DFT results

formula & symmetry & theory & remark & energy of mixing from Ba2ZrTiO6 and Sr2ZrTiO6 in the P4/mmm structure [meV/atom] \\
\hline
BaSrZrTiO6 & Pmmm & r²SCAN & doubtful: it includes the strain energy of another functional's geometry & 3.296 \\